Simulation summary

Nb$_{3}$PdS$_{6}$ (space group R-3, no. 148) / DFT-HSE06 / largest magnitude of the magnetisation integrated over one Nb-centred atomic sphere: 0.31 μ_B